First-principles data

Q: What does DFT (PBEsol) give for Sc2Ni9Ga in P4/mmm?
A: The S-wave velocity of the polycrystalline material is 3.081 km s⁻¹ and the Debye temperature from elastic constants is 450.9 K.

Task: estimate the DFT (PBEsol) result for Rb2LaBiSe4 in P2/m (at 1 GPa).
Answer: S-wave velocity of the polycrystalline material 1.931 km s⁻¹ and Debye temperature from elastic constants 203.1 K

Task: estimate the HSE06 hybrid DFT result for NiCrSb2 in P63/mmc (remark: not the ground state).
Answer: S-wave velocity of the polycrystalline material 1.786 km s⁻¹ and Debye temperature from elastic constants 218.7 K

Task: estimate the r2SCAN meta-GGA result for CoAl4Ni2Cu in P4mm.
Answer: S-wave velocity of the polycrystalline material 3.822 km s⁻¹ and Debye temperature from elastic constants 554.1 K